Formula; Symmetry; Case; Method; E_surf [J/m²]
C3HfTi2(1 1 0) slab; No. 139; film 13.3 angstroms in thickness; MACE-MPA-0 (machine-learned potential); 2.00